Calculated properties

trigonal Sn$_{2}$PtS$_{3}$Se$_{3}$ (P3m1, #156), +1.2% axial strain in the [0001] direction; rVV10 (remark: without LO-TO splitting); highest phonon wavenumber at q = 0 (without LO–TO splitting) 303 cm^-1
orthorhombic BaLaCuS$_{2}$Se (Cmcm, #63); r2SCAN; hole effective mass (harmonic mean over directions) 0.792 m_e
cubic Ba$_{6}$HfO$_{8}$ (Fm$\bar{3}$m, #225); PBEsol; mean atomic volume 20.2 Å³/atom
rhombohedral LiFe$_{2}$IO$_{6}$ (R3, #146); SevenNet-0 (machine-learned potential); modulus of rigidity (Hill average) 29.75 GPa; Young's modulus (Voigt–Reuss–Hill average) 76.87 GPa; C$_{11}$ 117.6 GPa; C$_{12}$ 66.65 GPa; C$_{13}$ 21.65 GPa; C$_{33}$ 107.9 GPa
rhombohedral BaHfS$_{3}$ (R$\bar{3}$c, #167); r2SCAN; E$_{form}$ -2.16 eV/atom
WSSe (R3m), +0.5% biaxial strain in the (0001) plane; GFN1-xTB (tight binding) (remark: doubtful: it relaxed to a cell whose proportions differ from the given one's by over 8%); mean atomic volume 17.7 Å³/atom
tetragonal AlB$_{4}$N$_{5}$ (I$\bar{4}$m2, #119); GFN1-xTB (tight binding); calculated direct band gap 3.969 eV
tetragonal Ru$_{2}$Co$_{3}$Ag (P4/mmm, #123); r²SCAN-L (remark: doubtful); electronic density of states near the Fermi level (within about 0.2 eV) 1.279 states/eV per atom
monoclinic B$_{2}$Cl$_{3}$I$_{3}$ (Pm, #6); r²SCAN+D3(BJ); mean atomic volume 34.1 Å³/atom
tetragonal YAu$_{2}$ (I4/mmm, #139), at the lattice parameters of HfAu$_{2}$; PET-OMAD-S (machine-learned potential); incompressibility 192 GPa
PbSi7C2Ge6 (Imm2), +1.6% uniaxial strain along [001], other dimensions held; HSE06; calculated band gap 0.00 eV
MgTe (R3m); r2SCAN (remark: doubtful: two programs disagree under PBEsol); minimum optical phonon frequency ω$_{min}$ at the Γ point (imaginary modes negative) 37.70 cm^-1
trigonal NaLiZnS$_{2}$ (P3m1, #156); r2SCAN; mean atomic volume 18.2 Å³/atom
tetragonal Ba$_{4}$SbTe$_{2}$Cl (I4/mmm, #139); HSE06; calculated band gap 1.22 eV
hexagonal Al$_{5}$C$_{3}$N (P6$_{3}$mc, #186), (10$\bar{1}$0) plane strained biaxially by -1.5%; r2SCAN; ε(0) 13.7
orthorhombic Al$_{4}$GeHfO$_{10}$ (Amm2, #38), at 2.5 GPa; HSE06+BSE; refractive index at 589 nm including excitonic effects 1.889